DFT results

* Hg2AsBr in Pmma, No. 51: r²SCAN+rVV10 magnetization M 0.00 Bohr magnetons per atom
* Pa-Re-Al compound Pa2Re3Al9 in Cmcm, No. 63: r²SCAN magnetization M 0.00 Bohr magnetons per atom